First-principles data

According to r2SCAN, LiNpMo2O8 (C2) has an electron band mass of 2.30 m0. At the r2SCAN level, BaMn2Al9 (P6/mmm) shows a mean imaginary part of the interband dielectric function from 800 to 2500 nm of 21. At the r2SCAN level, CaAgSn2 (P4/mmm) shows a C_abs/V of a small sphere in water (400–700 nm) of 14 μm²/μm³ and a C_abs/V of a small sphere in water (700–1350 nm) of 3.7 μm²/μm³. At the r2SCAN level, ZrFe4Ge6 (I-42m) shows a net magnetic moment μ of 0.0 μB/atom. At the r2SCAN+rVV10 level, Cs2TaBr4F2 (C2/m) shows a hole effective mass along the b axis of 23 m0 and an out-of-plane hole effective mass (⊥ ab) of 42 m0. At the r2SCAN level, YTi4N6 (Cmcm) shows an electron occupation of the 4d subshell per yttrium atom of 1.4, a barycentre of the filled part of the Y 4d band referenced to the Fermi energy of -4.22 eV, an electron occupation of the 3d subshell per titanium atom of 2.2, a barycentre of the filled part of the Ti 3d band referenced to the Fermi energy of -4.43 eV, an electron occupation of the 2p subshell per nitrogen atom of 4.1 and a barycentre of the filled part of the N 2p band referenced to the Fermi energy of -4.32 eV. According to HSE06, Pa3SiN6 (Cmc21) has a largest absolute integrated magnetization in any Pa atomic sphere of 0.30 Bohr magnetons. According to r2SCAN, La2Ni2Al3 (C2/m) has an average Bader charge of La of 1.17 e, an average Bader charge of Ni of -2.22 e and an average Bader charge of Al of 0.70 e.